Simulation summary

r²SCAN predicts that LT-ZrMo2O8 has a density-of-states mass of conduction electrons of 0.99 m0, an effective density of states for electrons at T = 300 K of 2.5e+19 cm^-3, a gap to the next-higher conduction band of 0.24 eV, a hole eff. mass of 3.8 m0, a density of states effective mass of holes of 5.8 m0 and a hole effective density of states (Nv) at 300 K of 3.5e+20 cm^-3. r²SCAN+rVV10 gives C20H13N3S in P-1 a density-of-states mass of conduction electrons of 3.1 m0, an effective density of states for electrons at T = 300 K of 1.4e+20 cm^-3, a gap to the next-higher conduction band of 0.09 eV, a hole eff. mass of 2.5 m0, a density of states effective mass of holes of 4.1 m0 and a hole effective density of states (Nv) at 300 K of 2.1e+20 cm^-3. r²SCAN+rVV10 gives K2NdHoTe4 in P2/m a density-of-states mass of conduction electrons of 0.97 m0, an effective density of states for electrons at T = 300 K of 2.4e+19 cm^-3, a gap to the next-higher conduction band of 0.03 eV, a hole eff. mass of 0.52 m0, a density of states effective mass of holes of 1.0 m0 and a hole effective density of states (Nv) at 300 K of 2.5e+19 cm^-3. r²SCAN+rVV10 gives trigonal lead hafnium chloride (PbHfCl6) in P-31c a density-of-states mass of conduction electrons of 19 m0, an effective density of states for electrons at T = 300 K of 2e+21 cm^-3, a gap to the next-higher conduction band of 0.00 eV, a hole eff. mass of 3.5 m0, a density of states effective mass of holes of 8.2 m0 and a hole effective density of states (Nv) at 300 K of 5.8e+20 cm^-3. r²SCAN+rVV10 predicts that monoclinic cesium lanthanum plutonium sulfide (Cs2LaPuS4) in P2/m has a density-of-states mass of conduction electrons of 5.7 m0, an effective density of states for electrons at T = 300 K of 3.4e+20 cm^-3, an energy of the next same-spin conduction band above the lowest conduction band of 0.15 eV, a separation between the spin-up and spin-down conduction band minima of 0.52 eV, a hole eff. mass of 4.5 m0 and a density of states effective mass of holes of 3.0 m0. r²SCAN+U gives monoclinic barium aluminum uranium oxide (BaAlUO5) in C2/c a density-of-states mass of conduction electrons of 11 m0, an effective density of states for electrons at T = 300 K of 9.1e+20 cm^-3, an energy of the next same-spin conduction band above the lowest conduction band of 0.07 eV, a density of states effective mass of holes of 38 m0, a hole effective density of states (Nv) at 300 K of 5.9e+21 cm^-3 and an E(VB) − E(VB−1) in the spin channel of the valence-band maximum of 1.21 eV. r²SCAN gives trigonal RaRuTeO6 in P312 a density-of-states mass of conduction electrons of 28 m0, an effective density of states for electrons at T = 300 K of 3.6e+21 cm^-3, an energy of the next same-spin conduction band above the lowest conduction band of 0.00 eV, a hole eff. mass of 2.6 m0, a density of states effective mass of holes of 5.1 m0 and a hole effective density of states (Nv) at 300 K of 2.9e+20 cm^-3. r²SCAN+rVV10 gives monoclinic Rb2ZrBr4F2 in C2/m a density-of-states mass of conduction electrons of 4.0 m0, an effective density of states for electrons at T = 300 K of 2e+20 cm^-3, a gap to the next-higher conduction band of 0.93 eV, a hole eff. mass of 1.4 m0, a density of states effective mass of holes of 1.9 m0 and a hole effective density of states (Nv) at 300 K of 6.6e+19 cm^-3. r²SCAN+rVV10 gives monoclinic sodium copper chloride (NaCuCl4) in P21/c a density-of-states mass of conduction electrons of 3.8 m0, an effective density of states for electrons at T = 300 K of 1.9e+20 cm^-3, a gap to the next-higher conduction band of 0.17 eV, a hole eff. mass of 3.6 m0, a density of states effective mass of holes of 6.4 m0 and a hole effective density of states (Nv) at 300 K of 4.1e+20 cm^-3. r²SCAN gives monoclinic lithium silver fluoride (LiAgF4) in C2/m a density-of-states mass of conduction electrons of 3.5 m0, an effective density of states for electrons at T = 300 K of 1.6e+20 cm^-3, a hole eff. mass of 3.0 m0, a density of states effective mass of holes of 7.1 m0, a hole effective density of states (Nv) at 300 K of 4.8e+20 cm^-3 and an energy separation ΔE to the next valence band of 0.42 eV. r²SCAN gives rhombohedral Li6TeO6 in R-3 a density-of-states mass of conduction electrons of 0.60 m0, an effective density of states for electrons at T = 300 K of 1.2e+19 cm^-3, a gap to the next-higher conduction band of 2.74 eV, a hole eff. mass of 5.4 m0, a density of states effective mass of holes of 19 m0 and a hole effective density of states (Nv) at 300 K of 2.1e+21 cm^-3. r²SCAN gives monoclinic silver indium fluoride (Ag5In2F12) in C2/m a density-of-states mass of conduction electrons of 12 m0, an effective density of states for electrons at T = 300 K of 1.1e+21 cm^-3, an energy of the next same-spin conduction band above the lowest conduction band of 1.16 eV, a separation between the spin-up and spin-down conduction band minima of 1.14 eV, a hole eff. mass of 6.9 m0 and a density of states effective mass of holes of 13 m0.